Simulation summary

DFT-r2SCAN predicts that the francium ruthenium fluoride Fr₂RuF₆ (P3̄m1, trigonal) has a valence-band separation E_v1 − E_v2 within the VBM spin channel of 0.70 eV.